Cu on the Ni site at the coincidence interface between NiAl(110) and Ta-terminated TaN(0001) in the WC structure, one solute atom per 1.51 nm², matched at 13:20 surface cells, rotated by 16.1°, TaN strained by 1.5% and -0.6% by RPBE (remark: the same calculation in r2SCAN missed its lab check; an idealized interface, with no sites tried inside the TaN; the conductor would break within itself first) => Rice-Wang ΔW_sep per solute, solute retained on the cleaved TaN surface (< 0 embrittling) 0.18 eV
Si-site Ni at the (113) twin boundary in the C54 phase of TiSi2, one solute atom per 0.72 nm², with a the shortest axis and c the longest by r²SCAN (remark: not checked against measurements; the fracture surfaces are metastable; may depend strongly on the coverage) => effect of solute on work of separation, per solute atom, Rice-Wang (positive = cohesion-enhancing, negative = embrittling), ground-state solute site on either fracture surface 0.45 eV, solute-induced change in work of separation, with the solute at its most stable site on either fracture surface 0.10 J/m^2, surface segregation energy from a substitutional site in bulk TiSi2, solute at its most stable site on either fracture surface (negative if bound) -1.83 eV